CoSi2 (cobalt disilicide) (Fm-3m), V_Co-mediated Zn_Co diffusion, fluorite-type by r2SCAN meta-GGA => 3D migration energy barrier Em 3.03 eV, maximum saddle-point energy of jumps in which the solute moves 2.23 eV
HfO2 (hafnium oxide), migration of the nitrogen interstitial, polar orthorhombic, 3- charge state by HSE06 hybrid DFT (remark: r2SCAN's barrier changed by -0.35 eV from the smaller supercell to the larger, so it may not be converged in the cell's size; r2SCAN's value in the smaller cell, where this and the later corrections are taken, differs from the larger cell's by 0.34 eV; this method missed its lab check) => activation energy for migration along [0 0 1] 1.33 eV
TiO2, Al migration by the vacancy mechanism, anatase, on Ti's site, paired with a vacancy of Ti, charge -5 by r2SCAN meta-GGA (remark: The guest and the vacancy have formal charges of one sign, so they may repel, and be kept together only by the definition; this method missed its lab check) => diffusion barrier in the (1 0 -1) plane 2.32 eV
LiTaO3, Li migration by the vacancy mechanism, rhombohedral, charge -1 by RPA+ on HSE06's orbitals (remark: not checked against measurements) => activation energy for one nearest-neighbor hop (3.75 Å) 1.36 eV